formula & case & theory & remark & net Bader charge of the hafnium atom in the ground state [e] & Bader charge on core-ionised Hf, counting the hole's positive charge [e] \\
\hline
bare (001) surface of monoclinic HfO2 & surface Hf atom (bonded to 5 O, and to F of the adsorbate; 0.9 Å below the adsorbate-free surface's top heavy atom; Hf-O 2.01 to 2.19 Å, Hf-adsorbate F 2.12 Å) beside reacted hexafluorobutadiene (split into C4F4 (on Hf and O) and 2 × F (on Hf)), coverage 0.95 per nm² & r2SCAN on r2SCAN+rVV10 geometries & the surface is metastable, as it has a lower form; other products may be lower & 2.65 & 2.80 \\